| Compound | Symmetry | System | Functional | Remark | net spin moment [Bohr magnetons per atom] |
|---|---|---|---|---|---|
| VNbTaO$_6$ | No. 102 | - | SCAN+rVV10 | not the ground state | 0.33 |
| FeMn2Si2 | Immm | on the lattice of FeTi2Si2 | HSE | - | 1.85 |
| Pt4CoRhCu8 | P2/m, #10 | - | GGA-PBEsol | - | 0.15 |
| MnAlSn | P4/nmm | spins up-down-up-down | r²SCAN | - | 0.00 |
| Zr2FeIn3 | P63/mmc | on the lattice of Zr2FeAl3 | LDA+SOC | - | 0.02 |
| V$_2$MoO$_6$ | No. 162 | - | TM | - | 0.44 |
| FeBi$_2$F$_8$ | No. 12 | +1.5% biaxial strain in (001), no Poisson relaxation | HSE | - | 0.36 |
| Pt$_2$CoAl$_2$ | No. 139 | cell parameters taken from Ru$_2$CoAl$_2$ | TASK | - | 0.39 |